r2SCAN+U run on KVSi2O6 (space group C2/c) finished: formation energy per atom = -2.84 eV per atom
HSE06 run on La3TiBi5 (space group P63/mcm) finished: calculated VBM–CBM gap = 0.00 eV
PBEsol run on EuTiTaO6 (space group P312) finished: non-f band gap (PBEsol, valence from the Hubbard-I limit) = 3.5 eV
r2SCAN run on Ca3Al2As4 (space group C2/c) finished: theoretical density = 3.61 g/cm³, energy relative to competing phases = -23 meV atom⁻¹, atomisation energy per atom = 3.92 eV per atom [observed: density 3.71 g/cm³ (X-ray density, X-ray diffraction)]
r2SCAN+rVV10 run on Cs2KBiBr6 (space group C2/m) finished: atomic volume = 39.9 Å³ per atom
HSE06 run on LiMo2S4F (space group P-3m1) finished: calculated VBM–CBM gap = 1.54 eV
r2SCAN+U run on YbCrO3 (space group Pnma) finished: largest local moment = 2.33 μ_B, J_s = 0.00 T [observed: ordered moment 2.8 μB (for Cr, 4.2 K)]
PBE run on ZrIBr (space group R-3m) finished: theoretical density = 5.12 g/cm³, energy relative to competing phases = 35 meV atom⁻¹, atomisation energy per atom = 4.04 eV per atom